Simulation summary

CoAl in No. 221, freestanding [110]-oriented nanowire, 1.91 nm in diameter,, 102 atoms/cell, cell formula Al₅₁Co₅₁ | RPBE on rescaled PBEsol geometries | largest atomic magnetic moment: 1.42 μB | lowest atomic magnetic moment (negative if opposed to the largest): -1.29 μB | net sum of the atomic magnetic moments (per 102-atom cell): 1.99 μB
TiN in No. 225, freestanding [110]-oriented nanowire, 1.58 nm in diameter,, 62 atoms/cell, cell formula Ti₃₁N₃₁ | r2SCAN (remark: magnetic here, unlike the bulk, perhaps spuriously) | largest atomic magnetic moment: 0.64 μB | lowest atomic magnetic moment (negative if opposed to the largest): -0.53 μB | net sum of the atomic magnetic moments (per 62-atom cell): 0.79 μB
Nb₃Al in No. 223, freestanding (100) thin film (t = 0.98 nm), 7 atomic planes, Al/Nb termination top and bottom | PBEsol on rescaled r²SCAN geometries (remark: functionals differ widely on its moments) | largest atomic magnetic moment: 0.00 μB
OsSi in No. 221, freestanding (100) thin film (t = 0.73 nm), 5-layer slab, Si-terminated on both sides | r2SCAN (remark: a lower magnetic state may have been missed; magnetic here, unlike the bulk, perhaps spuriously; functionals differ widely on its moments; another spin state competes) | largest atomic magnetic moment: 0.21 μB | lowest atomic magnetic moment (negative if opposed to the largest): 0.00 μB | net sum of the atomic magnetic moments (per 5-atom cell): 0.76 μB
TaC in No. 225, freestanding [110]-oriented nanowire, 0.42 nm in diameter,, 4 atoms/cell, cell formula Ta₂C₂ | r2SCAN (remark: magnetic here, unlike the bulk, perhaps spuriously) | largest atomic magnetic moment: 0.45 μB | lowest atomic magnetic moment (negative if opposed to the largest): -0.05 μB | net sum of the atomic magnetic moments (per 4-atom cell): 0.80 μB
W₂N in No. 141, freestanding [001]-oriented nanowire, 0.48 nm in diameter,, 12 atoms/cell, cell formula W₈N₄ | RPBE on rescaled r²SCAN geometries (remark: functionals differ widely on its moments) | largest atomic magnetic moment: 0.21 μB | lowest atomic magnetic moment (negative if opposed to the largest): -0.21 μB | net sum of the atomic magnetic moments (per 12-atom cell): 0.00 μB
Co in P63/mmc, free-standing 0.79 nm thick (0001) film, 4 atomic layers, with 9.6 F atoms/nm² adsorbed in an ordered layer on the top face | r²SCAN on rescaled PBEsol geometries (remark: a lower magnetic state may have been missed) | largest atomic magnetic moment: 2.05 μB | lowest atomic magnetic moment (negative if opposed to the largest): 0.12 μB | net sum of the atomic magnetic moments (per 9-atom cell): 15.23 μB
Re in No. 194, freestanding [101̄0]-oriented nanowire, 0.48 nm in diameter,, 6 atoms/cell | PBEsol on rescaled r²SCAN geometries (remark: functionals differ widely on its moments) | largest atomic magnetic moment: 0.00 μB